Hf2RhAl3 (space group R-3m, #166)
functional: r2SCAN
density of electronic states g(E) within roughly 0.4 eV on either side of the Fermi level: 0.685 states/eV per atom

Sr2TiCrO6 (space group Fm-3m, #225)
functional: PBEsol
density of electronic states g(E) within roughly 0.4 eV on either side of the Fermi level: 0.290 states/eV per atom
spin polarization near the Fermi level: 97.54 %
highest spin moment of any atom: 1.625 μB